Simulation summary

Crystal  Case  Method  Remark  Oxygen-17 quadrupolar coupling C_Q [MHz]
amorphous multicomponent oxide with In, Ga and Zn cations in a mole ratio of 2:3:1  O atom (bonded to 1 In, 1 Ga and 2 Zn; 3.98 Å from the defect) at an O vacancy holding one H (charge -1; as H on metal; the missing O was bonded to 1 In and 2 Ga; nearest metals Ga at 2.0 Å, In at 2.1 Å, Ga at 2.2 Å, Ga at 2.6 Å and Ga at 3.4 Å)  LAK on r2SCAN geometries  such values missed their lab check; a learned potential made the glass; it may ionize in a larger cell; metals trap two of the electrons, and in HSE06 such forms are almost never as stable as charge +1; the sign means little, as η is near 1  -2.89